Crystal  System  Functional  Remark  Result
Br transfer from adsorbed Al(N(CH3)2)3Br to the Al-terminated Al3Ta(110) surface to leave adsorbed Al(N(CH3)2)3  -  r2SCAN+rVV10//rev-vdW-DF2  the same calculation in rev-vdW-DF2 missed its lab check  activation barrier relative to the adsorbed reactant 0.72 eV
*SiBr3I → *SiBr2I + *Br on t-MoSi2(112) (tetragonal phase, Si-terminated)  -  rev-vdW-DF2  this method missed its lab check; an adsorbate has partly split  activation barrier relative to the adsorbed reactant 0.14 eV
reaction Al(C2H5)* → Al* + C2H5* on Al-terminated θ-CuAl2(001)  -  RPBE//rev-vdW-DF2  -  activation barrier relative to the adsorbed reactant 0.45 eV
the reaction Ir(MeCp)(chd)* → Ir(cyclo[C(CH2)CHCHCHCH])(chd)* + H* on Ir(111) precovered with 7.4 O per nm²  1.61 nm² cell, chd: 1,3-cyclohexadiene  r2SCAN+rVV10//rev-vdW-DF2  the same calculation in rev-vdW-DF2 missed its lab check on clean surfaces' barriers; an adsorbed state may be short-lived; the barrier may be too high, as the path starts above the reactants' lowest state  activation barrier relative to the adsorbed reactant 1.08 eV
reaction Al(CH3CH(CH2)CH3)2(iPr-amd)* → Al(CH3CH(CH2)CH3)(iPr-amd)* + CH3CH(CH2)CH3* on Al/Co-terminated CoAl(110)  iPr-amd: N,N'-diisopropylacetamidinate  r2SCAN+rVV10//rev-vdW-DF2  the same calculation in rev-vdW-DF2 missed its lab check; the slab's lower magnetic state isn't used; further bonds break past the saddle  activation barrier relative to the adsorbed reactant 0.12 eV; ETS − E(gas-phase reactant) -1.78 eV
the reaction MoO2(NH3)* → MoO2* + NH3* on Mo/N-terminated β-Mo2N(001)  -  RPBE//rev-vdW-DF2  -  activation barrier relative to the adsorbed reactant 0.67 eV
reaction Ru(chd)(CO)* → Ru(chd)* + CO* on Ru/Si-terminated CsCl-type RuSi(110)  chd: 1,3-cyclohexadiene  RPBE//rev-vdW-DF2  -  activation barrier relative to the adsorbed reactant 0.78 eV
surface reaction CHNH_ads → CH_ads + NH_ads at the Al/Rh-terminated (110) surface of RhAl  -  r2SCAN+rVV10//rev-vdW-DF2  the same calculation in rev-vdW-DF2 missed its lab check  activation barrier relative to the adsorbed reactant 1.48 eV
dissociation of adsorbed CH2C(C)CH2 into adsorbed CH2CC and CH2 on the Al-terminated RuAl(100) surface  -  RPBE//rev-vdW-DF2  -  activation barrier relative to the adsorbed reactant 2.25 eV
the reaction CH3CHCH* → CH3CCH* + H* on Ni(111)  -  rev-vdW-DF2  this method missed its lab check  activation barrier relative to the adsorbed reactant 0.28 eV
reaction Ti(CH3CH(CH3)O)4* → Ti(CH3CH(CH3)O)3(CH3C(CH3)O)* + H* on N/Ti-terminated TiN(100)  -  rev-vdW-DF2  this method missed its lab check; the barrier may be too low, as DFT didn't follow the whole path  activation barrier relative to the adsorbed reactant 1.79 eV; ETS − E(gas-phase reactant) -2.12 eV
CCC(ads) → C2(ads) + C(ads) on Ru(10-11)  -  RPBE//rev-vdW-DF2  -  activation barrier relative to the adsorbed reactant 0.87 eV
the reaction C2H4* → 2 CH2* on Mo(321)  -  RPBE//rev-vdW-DF2  -  activation barrier relative to the adsorbed reactant 0.82 eV; ETS − E(gas-phase reactant) 0.03 eV
N(CH3)3 transfer from adsorbed AlH3(N(CH3)3) to the W(110) surface (leaving adsorbed AlH3)  -  r2SCAN+rVV10//rev-vdW-DF2  the same calculation in rev-vdW-DF2 missed its lab check; the barrier may be too low, as DFT didn't follow the whole path; it probably has a faster way to split  activation barrier relative to the adsorbed reactant 1.56 eV; ETS − E(gas-phase reactant) -2.85 eV
dissociation of adsorbed SiF2I into adsorbed SiF2 and an adsorbed I atom on Si-terminated IrSi(011) (axes b < a < c)  -  optB88-vdW//rev-vdW-DF2  the same calculation in rev-vdW-DF2 missed its lab check  activation barrier relative to the adsorbed reactant 0.09 eV
reaction Al(CH3CH(CH2)CH3)2(dmap)* → Al(CH3CH(CH2)CH3)2* + dmap* on Al/Ni-terminated NiAl(110)  dmap: 1-dimethylamino-2-propoxide  rev-vdW-DF2  this method missed its lab check; only an estimate, as no saddle converged  activation barrier relative to the adsorbed reactant 0.84 eV; ETS − E(gas-phase reactant) -1.00 eV